DFT results

SCAN predicts that CoPtCuAl5 (P4mm, #99) (remark: doubtful: it includes the strain energy of another functional's geometry) has a ΔEf of -0.55 eV atom⁻¹.
LDA gives Cu2HgSiTe4 (Pmn21) (remark: doubtful: the gap is so narrow that the bands may be crossed or inverted) a computed lowest direct bandgap of 0.050 eV.
SevenNet-0 (machine-learned potential) predicts that DyInSe2 (R-3m, #166) has an incompressibility of 39 GPa.
PET-MAD-S 1.6+D3(BJ) (machine-learned potential) predicts that BaAs2F8 (C2/m, #12) (remark: without LO-TO splitting) has a maximum zone-center phonon frequency (no LO-TO splitting) of 675 cm⁻¹.